DFT results

r²SCAN+rVV10 gives Rb3Au2TlSb2 (space group Pm) a principal component of the electric field gradient at the gold site of -47.2 ×10²¹ V/m², an EFG asymmetry parameter η at the Au site of 0.12, an unsigned quadrupole coupling constant (QCC) of Au of 624 MHz and a highest NQR transition frequency for Au of 313 MHz.

r²SCAN predicts that CoRh$_2$Ir (space group I$\bar{4}$m2) has a principal component of the electric field gradient at the iridium site of 2.42 ×10²¹ V/m² and an EFG asymmetry parameter η at the Ir site of 0.00.

r²SCAN predicts that CaHgPb (space group P6$_3$/mmc) has a principal component of the electric field gradient at the mercury site of 22.7 ×10²¹ V/m² and an EFG asymmetry parameter η at the Hg site of 0.00.

r²SCAN predicts that Zr11Ir4Zn9 (space group Cmmm) has a principal component of the electric field gradient at the iridium site of 34.1 ×10²¹ V/m², an EFG asymmetry parameter η at the Ir site of 0.61, an unsigned quadrupole coupling constant (QCC) of Ir of 673 MHz and a highest NQR transition frequency for Ir of 357 MHz.

r²SCAN predicts that Mg8RuAu2 (space group Immm) has a principal component of the electric field gradient at the ruthenium site of 5.46 ×10²¹ V/m², a principal component of the electric field gradient at the gold site of 3.62 ×10²¹ V/m² and an EFG asymmetry parameter η at the Au site of 0.84.

r²SCAN gives Fe$_3$PtAl$_4$ (space group Pmmm) a principal component of the electric field gradient at the platinum site of 20.9 ×10²¹ V/m² and an EFG asymmetry parameter η at the Pt site of 0.43.

r²SCAN gives Ca4PtAu (space group P4/mmm) a principal component of the electric field gradient at the platinum site of 1.02 ×10²¹ V/m² and an EFG asymmetry parameter η at the Pt site of 0.00.

r²SCAN predicts that Ti$_6$IrPt$_5$ (space group C2/m) has a principal component of the electric field gradient at the iridium site of 5.44 ×10²¹ V/m², an EFG asymmetry parameter η at the Ir site of 0.31, an unsigned quadrupole coupling constant (QCC) of Ir of 107 MHz and a highest NQR transition frequency for Ir of 54.5 MHz.